formula, space group, method, formation energy [eV/atom]
Ba2Ag2TeSeF2, P4mm, r²SCAN, -2.23
LaNiRhSnSb, P4/nmm, r²SCAN, -0.75
AgUI6, P-31m, r2SCAN+rVV10, -0.77
CuBr3, P-1, r2SCAN+rVV10, -0.25
AuSbSe, Pca2_1, r2SCAN+rVV10, -0.14
Ni2Zn3, R-3m, r²SCAN, -0.19
Li2TaO3, C2/m, r²SCAN, -2.57
Ca3Ni8In, R3m, r²SCAN, -0.15
CeAgNSe, P4/nmm, r²SCAN, -1.25
Hf2Ni3AgAl2, P3m1, r²SCAN, -0.50
FeCoSi2, P2_1, r²SCAN, -0.40
NiScS2, P3m1, r²SCAN, -1.43
RbTl2Rh3F12, R-3m, r²SCAN, -2.02
Ca5PdPt2, I4/mcm, r²SCAN, -0.78
Y3Mg3ZnGa2, P-62m, r²SCAN, -0.52
Rb2ZrCl4F2, C2/m, r2SCAN+rVV10, -2.80
Tl2LaTbSe4, P2/m, r2SCAN+rVV10, -1.62
RbAgCeBr5, C2/c, r2SCAN+U, -1.72
Cs2HgPuBr6, Pmmn, r2SCAN+U, -1.63
Sr2CaPbBr8, P2/m, r2SCAN+rVV10, -2.01
La2MgNiBi, P4/mmm, r2SCAN+rVV10, -0.57
Rb2RhCl4F2, C2/m, r2SCAN+rVV10, -1.82
Ca2AgAu4Al3, P-4m2, r²SCAN, -0.59
CrRuO4, I4_1md, r2SCAN+U, -1.70